DFT results

| crystal | symmetry | theory | ΔH_mix relative to SrSnO2 (Pmmn) and BaSnO2 (Pmmn) [meV per atom] |
|---|---|---|---|
| Sn2SrBaO4 | Pmm2, no. 25 | r²SCAN+D3(BJ) | 15.15 |